Computed values

| formula | case | functional | remark | result |
|---|---|---|---|---|
| gas-phase reaction B(SiH3)Cl2 → B(SiH3)Cl + Cl | - | ωB97M-V//PBE0-D3(BJ) | not checked against measurements | bond dissociation enthalpy, ΔH_298 499.0 kJ/mol; ΔG (298 K, 1 bar) 461 kJ/mol; ΔG (500 K, 1 bar) 434 kJ/mol; ΔG (700 K, 1 bar) 408 kJ/mol |
| surface-bound CO2 on (10-11)-oriented hexagonal MoSi2 with silicon termination | - | RPBE//rev-vdW-DF2 | the same calculation in rev-vdW-DF2 missed its lab check | adsorbate binding energy (negative = attractive) 0.27 eV; reaction energy to form it from the gases H2O, CH4 and H2 2.29 eV |
| elementary step CH3C(C)CH2* + * → CH2CC* + CH3* on Al-terminated RuAl(100) | - | rev-vdW-DF2 | this method missed its lab check; a stray imaginary mode, so a lower structure may lie near | forward barrier Ea,fwd, referenced to the adsorbed reactant 1.39 eV |
| H⁻ production by DEA to gas-phase PHCl2 with PCl2 as the neutral fragment | - | ωB97M-V//ωB97X-D3(BJ) | not checked against measurements | thermochemical threshold at 0 K 2.30 eV |
| substitutional W on an In site with added H near the amorphous Al2O3/amorphous In3GaZn2O8 interface | in the amorphous In3GaZn2O8, 2.5 Å away from interface 1 | HSE06 | one site in one model; its depth differs with its charge | spin-only total magnetic moment of the supercell, charge state +4 0.00 μ_B |
| regular In–O bond near the interface between amorphous InGaZn4O7 and amorphous HfO2 on top of it | 0.7 Å into the amorphous InGaZn4O7 from interface 2, total charge 0, reaction: among the atoms of In-O + H2O, a step that breaks Zn-O, O-Hf, Hf-O, Hf-O and O-H and forms In-O, Zn-O, Hf-O and O-H | r2SCAN | one path at one site in one model; a more direct path may be much lower; not checked against measurements | apparent activation energy relative to the separated neutral site and gas-phase H2O 0.04 eV |
| fluorinated silicate glass (SiOF) containing 7 at.% F (Si36F8O68 cell) | reaction Si-F + HCl → Si-Cl + HF of one molecule with one Si-F bond, at one 1.58 Å bond picked for a low transition state, with the attacked Si bonded to F at 1.58, O at 1.60, O at 1.61 and O at 1.61 Å, and the leaving F to 1 Si, at the transition state | r2SCAN+rVV10 | the glass is a bond-switching model | imaginary normal-mode frequency with the remainder of the glass matrix immobilized 427 cm-1; separation between the Si under attack and the departing F 1.84 Å; d(Si–Cl) between the attacked atom and the Cl from the molecule 2.42 Å; distance d(Cl–H) between the molecule's Cl and the H being transferred 1.50 Å; internuclear distance r from the migrating H to the leaving-group F 1.19 Å |
| gas-phase dissociation SiF2(SMe)⁺ → SiF2 + SMe⁺ | - | ωB97M-V//ωB97X-D3(BJ) | not checked against measurements | dissociation energy at 0 K 3.22 eV |